Simulation summary

Compound, Symmetry, Method, Remark, Energy of mixing from Ga2Se5 and Ga2S5 in the I4/m structure [meV/atom]
Ga2Se3S2, Cm, SCAN, doubtful: it includes the strain energy of another functional's geometry, -36.57